* interstitial O atom close to the interface between SiO2 and 4H-SiC(11-20), within amorphous SiO2, 1.0 Å off interface 2, attached to 2 Si in charge state q = +2, to 2 Si in charge state q = -2: r²SCAN (remark: one site in one model; a metastable level in HSE06; its rebonding leaves an atom further out short of a bond; the same calculation in HSE06 missed its lab check) thermodynamic charge-state transition energy (0/-1) measured from the valence band top of 4H-SiC 2.47 eV, thermodynamic charge-state transition energy (-1/-2) measured from the valence band top of 4H-SiC 1.45 eV